| compound | space group | system | theory | result |
|---|---|---|---|---|
| K3NaTe2 | P-4m2 | - | PBEsol | static dielectric constant 7 |
| BaAg2Si2 | I4/mmm | +2% biaxial strain in the (110) plane, other dimensions held | PBEsol | calculated band gap 0.0 eV |
| Pb2Ti3O8 | C2/m | - | HSE06 | volume 14 Å³ per atom |
| FePd2Cu | P4/mmm | -0.75% uniaxial deformation along [001] | rev-vdW-DF2 | volume 13 Å³ per atom |